Calculated properties

formula	symmetry	system	theory	remark	result
Al2O3 on InGaZnO4 (both amorphous)	-	O vacancy with added N (charge -1; 2.5 Å into the amorphous InGaZnO4 from the interface; nearest its centre are N at 0.0 Å, Ga at 1.9 Å and Zn at 1.9 Å) in a stack	PBEsol on HSE06 geometries	atoms' shifts narrowly missed their lab check; one small model of the interface; includes a wider rearrangement of the stack	initial-state Ga 2p binding-energy shift caused by the defect (one atom 1.9 Å from the defect's centre) -0.37 eV; initial-state Zn 2p binding-energy shift caused by the defect (one atom 1.9 Å from the defect's centre) 0.17 eV; initial-state In 3d binding-energy shift caused by the defect (one atom 2.1 Å from the defect's centre) -0.54 eV; initial-state In 3d binding-energy shift caused by the defect (one atom 2.2 Å from the defect's centre) -0.79 eV; initial-state O 1s binding-energy shift caused by the defect (one atom 2.9 Å from the defect's centre) -0.42 eV; initial-state O 1s binding-energy shift caused by the defect (one atom 3.0 Å from the defect's centre) -0.71 eV
Si dangling bond back-bonded to two N and one O near the Si2N2O/Si(001) interface	-	3.4 Å into the amorphous Si2N2O from interface 2, total charge 0, reaction: Si-F + H2O → Si-OH + HF	DFT (r2SCAN)	one path at one site in one model; the end differs between HSE06 and r2SCAN; only H's modes are counted, with one too many at the saddle; not checked against measurements	zero-point correction to the forward barrier (with hydrogen) -0.097 eV; zero-point correction to the forward barrier (with deuterium) -0.068 eV; zero-point correction to the reverse barrier (with hydrogen) -0.057 eV; zero-point correction to the reverse barrier (with deuterium) -0.041 eV; zero-point correction to the reaction energy (with hydrogen) -0.040 eV; zero-point correction to the reaction energy (with deuterium) -0.028 eV
Si36O75H6 model of amorphous SiO2 with a 1:6 OH-to-Si ratio	-	one triplet O2 molecule, single-cell bottleneck, center-to-nearest-atom distance 2.37 Å in the pristine glass, closest gas–glass approach 2.64 Å between O and O	r²SCAN+rVV10	the glass is a bond-switching model; the search can miss sites where the gas takes an electron or reacts	length of the hop over the barrier 5.3 Å; largest net move of an atom of the glass in the hop over the barrier 0.2 Å; barrier of that single hop from its shallower side (at coarser settings) 0.18 eV; barrier of that single hop from its deeper side (at coarser settings) 0.44 eV
amorphous InGaZnO4 quenched at 3 K/ps	-	Ga atom (bonded to 5 O at 1.88 to 2.05 Å), defect-free, melt-quenched sample 8	LAK on r²SCAN geometries	such values missed their lab check; a learned potential made the glass	quadrupole coupling C_Q of ⁷¹Ga 25.8 MHz
amorphous Si3N4 with surface densities of 4.3 NH2 and 4.3 NH per nm²	-	Mo(CO)6 adsorbed on a full inhibitor layer of pivalic acid (bound by tBuCOOH + NH2* → C5H9O2* + NH3; 3.4 per nm²), in-plane cell area 1.16 nm²	transition-state theory on ωB97M-V//r²SCAN+rVV10	not checked against measurements; one patch of a glass that a learned potential made; the slab has a lower form; with estimated vibrations	log10 of the rate constant of molecular desorption in s⁻¹ (150 °C) 12.8
zinc-blende SiGe	F-43m	vacancy of Ge next to a vacancy of Si, an ordered alloy, charge +1, spin 1/2, about Cs symmetry, nucleus: Ge with 4 Si at 2.38 to 2.44 Å, 5.97 Å from the atom with the most spin, mean of 2 alike	PBEsol on HSE06 geometries	the isotropic part lacks core polarization	isotropic ⁷³Ge hyperfine coupling a -7.61 MHz; axial ⁷³Ge hyperfine coupling b (A∥ = a + 2b) -1.27 MHz
a-Al2O3 (7.2 OH/nm²)	-	reaction CF3COOH → O2CCF3* + H*, in-plane cell area 1.11 nm²	HSE06-D3(BJ)//r²SCAN+rVV10	r2SCAN+rVV10 missed its lab check on barriers; one patch of a glass that a learned potential made; other bonds change too; the slab has a lower form	activation barrier (from the adsorbed state) 0.04 eV; transition-state energy (relative to the separated reactants) -1.22 eV
SiH3SiH2SiH2* → SiH3SiH2* + SiH2* reaction on silicon-terminated IrSi(011) (axes b < a < c)	-	-	harmonic transition-state theory on RPBE//rev-vdW-DF2	an adsorbate has partly split; a lower path, on which other bonds change too, may exist	log10 of the forward rate constant in s⁻¹ (200 °C) 6.1; log10 of the forward rate constant in s⁻¹ (300 °C) 7.4; log10 of the forward rate constant in s⁻¹ (400 °C) 8.4; log10 of the backward rate constant in s⁻¹ (300 °C, per site at unit coverages) -1.2
neutral Al atom interacting with a neutral Sn atom in vacuum	-	lowest-energy electronic solution found, vs. two non-interacting atoms	scalar-relativistic r²SCAN	not checked against measurements	interaction energy (2 Å apart) 0.355 eV; interaction energy (2.2 Å apart) -1.336 eV; interaction energy (2.4 Å apart) -2.141 eV
hydrolysis of Si(OSiH3)3-NHSiH3 (a SiON cluster model) at the Si-N bond by liquid water	-	3 additional explicit water molecules, pure water, associative pathway, not the lowest one found	ωB97M-V/SMD//B3LYP-D4	this method missed its lab check; ωB97M-V's Si-N barriers are far below those from measured etch rates	Gibbs energy barrier at 25 °C (largest rise from the reactants or any minimum reached first) 88.2 kJ/mol
(110) face of bare tungsten	-	ordered monolayer of the thiol C2H6S (R-SH → RS* + ½ H2, R = ethyl), grafting density 4.04 molecules/nm², 2 per simulation cell	BEEF-vdW on rev-vdW-DF2 geometries	not checked against measurements	reaction energy per molecule (from the uncoated surface and the gas, negative if favourable) -2.17 eV; work function of the uncoated surface 5.07 eV
amorphous SiC:H dielectric whose H atomic fraction is 42% (represented by Si40C44H60)	-	reaction Si-C + HF → Si-F + H-C of one molecule with one Si-C bond, at one 1.91 Å bond picked for a low product, with the attacked Si bonded to 1 H and 3 C, and the leaving C to 1 H and 3 Si at angles of 101°, 103° and 131° to the bond, at the transition state	r²SCAN+rVV10	the glass is a bond-switching model	Bader charge of the attacked Si 2.67 e; Bader charge of the leaving C -1.85 e; Bader charge of the molecule's F -0.80 e; Bader charge of the transferred H 0.52 e
lone Cu ad-atom on Ti(0001)	-	unreacted with the surface	RPBE	the same calculation in r2SCAN+rVV10 missed its lab check; the slab's magnetism may be an artefact	binding energy against the free atom (positive if bound) 3.04 eV
α-cristobalite SiO2(101) slab terminated by single silanols at a coverage of 4.9 nm⁻²	-	MoOCl4 adsorbed, in-plane cell area 1.63 nm²	rev-vdW-DF2//r²SCAN+rVV10	not checked against measurements	molecular adsorption energy (negative if bound) -0.76 eV
polar orthorhombic (Pca21) HfO2 with Al on 12.5% of the cation sites, Ti on 6.25% of the cation sites and compensating vacancies on 3.12% of the O sites	-	stress-free, one quasi-random Hf26Al4Ti2O62 cell	r²SCAN+rVV10	the polar phase is strongly distorted	volume per cation site 32.43 Å³; mean polar displacement of the anions from their fluorite sites 0.165 Å
the reaction Al(N(CH3)2)2* + ScBr3* → Al(N(CH3)2)2Br* + ScBr2* on Al/Sc-terminated Al3Sc(111)	-	-	harmonic transition-state theory on optB88-vdW//rev-vdW-DF2	the same calculation in rev-vdW-DF2 missed its lab check on barriers	log10 of the forward rate constant in s⁻¹ (200 °C, per site at unit coverages) 3.6; log10 of the forward rate constant in s⁻¹ (300 °C, per site at unit coverages) 5.0; log10 of the forward rate constant in s⁻¹ (400 °C, per site at unit coverages) 6.0
an isolated pair of neutral Mg and Ba atoms	-	lowest electronic state found, spin-unrestricted	scalar-relativistic CCSD(T)	unlike r2SCAN's	net number of unpaired spins (0.8 Å apart) 2; net number of unpaired spins (0.9 Å apart) 2; net number of unpaired spins (1 Å apart) 2; net number of unpaired spins (3 Å apart) 0.00
bond scission in SiH3Cl* yielding SiH2Cl* + H* on Si-terminated CoSi2(111) after adsorption of an additional 16.1 Si atoms nm⁻²	-	slab cell with a surface area of 1.12 nm²	rev-vdW-DF2	not checked against measurements	reaction energy (each species adsorbed separately) -0.85 eV
heavily aluminum-doped 3C-SiC (F-43m) with 1.56% carbon-site substitution (7.6×10²⁰ cm⁻³)	-	periodic neutral impurities, r2SCAN lattice of the undoped host	DFT (r2SCAN)	not checked against measurements	mean linear lattice strain if the cell were freed 0.470 %; linear lattice strain per dopant density 6.22 Å³; calculated change in the band gap from the dopants' lattice strain alone 0.009 eV
amorphous indium gallium zinc oxide with an atomic ratio of In:Ga:Zn = 4:1:1	-	In atom (bonded to 6 O at 2.12 to 2.39 Å), defect-free, melt-quenched sample 4	DFT (r2SCAN)	such values missed their lab check, which had only other elements; a learned potential made the glass	quadrupole coupling C_Q of ¹¹⁵In 221 MHz; field-gradient asymmetry η 0.54
fragmentation of adsorbed SiBrCH3 into CH3 and SiBr adspecies on Si-terminated Mo3Si(110)	-	-	r²SCAN+rVV10//rev-vdW-DF2	the same calculation in rev-vdW-DF2 missed its lab check	activation barrier from the adsorbed reactant 1.35 eV
Ru(0001) slab with an ordered (2×2) overlayer of O adatoms in threefold hcp positions (¼ monolayer)	-	Cl atom (bonded to Hf, and to Ru of the surface; one of 2 alike) of intact adsorbed HfCp2Cl2, adsorbate coverage of 0.99 per nm²	r²SCAN ΔSCF on r²SCAN+rVV10 geometries	not checked against measurements	core-level Cl 2p3/2 binding-energy shift (relative to Cl bonded to Hf in gaseous HfCp2Cl2, after adding the adsorbate-free surface's work function) -0.61 eV; initial-state part of the Cl 2p3/2 shift (relative to Cl bonded to Hf in gaseous HfCp2Cl2, after adding the adsorbate-free surface's work function) 1.72 eV; final-state (screening) part of the Cl 2p3/2 shift (relative to Cl bonded to Hf in gaseous HfCp2Cl2, after adding the adsorbate-free surface's work function) -2.33 eV
gaseous WF5(SMe)⁻	-	doublet, anion of: pentafluoro(methanethiolato)tungsten	ωB97X-D3(BJ)	-	zero-point energy 1.359 eV
reaction of BBr3 with HI to form BBr2I and HBr in the gas phase	-	-	ωB97M-V//ωB97X-D3(BJ)	-	Eckart tunneling factor at the highest transition state (100 °C) 1.7; Eckart tunneling factor at the highest transition state (200 °C) 1.4; Eckart tunneling factor at the highest transition state (300 °C) 1.2; Eckart tunneling factor at the highest transition state (400 °C) 1.2